{"compound": "orthorhombic Ga2AlP3", "space_group": "#36", "system": "biaxially strained by +1.6% in the (100) plane", "method": "PBEsol", "lattice constant a [Å]": 3.809, "lattice parameter b [Å]": 20.27, "lattice parameter c [Å]": 6.427, "density ρ [g/cm³]": 3.471, "average nearest-neighbor distance ⟨dNN⟩ [Å]": 2.367, "minimum distance from Ga to its nearest neighbors [Å]": 2.365}
{"compound": "trigonal ordered Ge0.5Si0.5O2", "space_group": "#150", "system": "+1% uniaxial strain parallel to [0001]", "method": "PBEsol", "lattice constant a [Å]": 5.083, "lattice parameter c [Å]": 9.067, "density ρ [g/cm³]": 2.696, "average nearest-neighbor distance ⟨dNN⟩ [Å]": 1.682, "minimum distance from Si to its nearest neighbors [Å]": 1.625, "longest Si bond length in the first coordination shell [Å]": 1.630}
{"compound": "rhombohedral CdInAlO4", "space_group": "#160", "system": "-1% uniaxial strain parallel to [0001]", "method": "PBEsol", "lattice constant a [Å]": 3.330, "lattice parameter c [Å]": 26.66, "density ρ [g/cm³]": 6.192, "average nearest-neighbor distance ⟨dNN⟩ [Å]": 1.989, "minimum distance from In to its nearest neighbors [Å]": 2.171, "longest In bond length in the first coordination shell [Å]": 2.207}
{"compound": "orthorhombic Au2Ga2SeTe3", "space_group": "#25", "system": "pressurized to 4.5 GPa", "method": "PBEsol", "lattice constant a [Å]": 3.938, "lattice parameter b [Å]": 5.575, "lattice parameter c [Å]": 7.856, "density ρ [g/cm³]": 9.582, "average nearest-neighbor distance ⟨dNN⟩ [Å]": 2.740}
{"compound": "cubic ordered Sn0.5Ge2.5N4", "space_group": "#216", "method": "PBE", "lattice constant a [Å]": 8.466, "density ρ [g/cm³]": 6.502, "average nearest-neighbor distance ⟨dNN⟩ [Å]": 1.986, "minimum distance from Sn to its nearest neighbors [Å]": 2.038, "longest Sn bond length in the first coordination shell [Å]": 2.038}
{"compound": "InTeI", "system": "freestanding sheet", "method": "PBE", "lattice constant a [Å]": 7.847, "lattice parameter b [Å]": 8.555, "average nearest-neighbor distance ⟨dNN⟩ [Å]": 2.783, "vertical height h between the lowest and highest atoms [Å]": 5.079, "minimum distance from Te to its nearest neighbors [Å]": 2.844, "longest Te bond length in the first coordination shell [Å]": 2.895}
{"compound": "tetragonal Ba3Zr2SnO9", "space_group": "#123", "system": "pressurized to 3 GPa", "method": "r2SCAN", "lattice constant a [Å]": 4.166, "lattice parameter c [Å]": 12.43, "density ρ [g/cm³]": 6.596, "average nearest-neighbor distance ⟨dNN⟩ [Å]": 2.241, "average of the 12 shortest interatomic distances from the Ba site [Å]": 2.941}
{"compound": "tetragonal Rb2ScAgCl6", "space_group": "#123", "method": "PBEsol", "lattice constant a [Å]": 7.356, "lattice parameter c [Å]": 5.024, "density ρ [g/cm³]": 3.277, "average nearest-neighbor distance ⟨dNN⟩ [Å]": 2.696, "minimum distance from Rb to its nearest neighbors [Å]": 3.620, "longest Rb bond length in the first coordination shell [Å]": 3.678}
{"compound": "rhombohedral Mg2Mn3AlSe8", "space_group": "#166", "system": "biaxially strained by -1% in the (11-20) plane", "method": "PBEsol", "lattice constant a [Å]": 7.525, "lattice parameter c [Å]": 18.37, "density ρ [g/cm³]": 4.775, "average nearest-neighbor distance ⟨dNN⟩ [Å]": 2.531, "minimum distance from Mn to its nearest neighbors [Å]": 2.534, "longest Mn bond length in the first coordination shell [Å]": 2.556}
{"compound": "orthorhombic ordered TiSi0.75Ge0.25", "space_group": "#47", "method": "PBEsol", "lattice constant a [Å]": 3.629, "lattice parameter b [Å]": 4.213, "lattice parameter c [Å]": 15.17, "density ρ [g/cm³]": 4.987, "average nearest-neighbor distance ⟨dNN⟩ [Å]": 2.617, "minimum distance from Si to its nearest neighbors [Å]": 2.599}
{"compound": "orthorhombic Mg2H2GeO5", "space_group": "#44", "method": "PBEsol", "lattice constant a [Å]": 8.718, "lattice parameter b [Å]": 10.95, "lattice parameter c [Å]": 5.160, "density ρ [g/cm³]": 2.741, "average nearest-neighbor distance ⟨dNN⟩ [Å]": 1.523, "minimum distance from Ge to its nearest neighbors [Å]": 1.743}
{"compound": "Mg3Zn4S3Se4", "space_group": "Imm2", "system": "-3% biaxial strain in the (001) plane", "method": "PBEsol", "lattice constant a [Å]": 3.867, "lattice parameter b [Å]": 3.868, "lattice parameter c [Å]": 41.05, "density ρ [g/cm³]": 4.038, "average nearest-neighbor distance ⟨dNN⟩ [Å]": 2.400, "minimum distance from Mg to its nearest neighbors [Å]": 2.430}